| Crystal | Space group | Method | Mean atomic volume [Å³ per atom] |
|---|---|---|---|
| Cu₃Hg₂S₂Cl₃ | C2/m | r²SCAN+rVV10 | 21 |
| LiScRhBi | F4̄3m | DFT-r2SCAN | 17 |